First-principles data

crystal & symmetry & functional & formation energy per atom [eV/atom] \\
\hline
cubic perovskite BaGeO3 & Pm-3m & DFT-PBEsol & -2.2 \\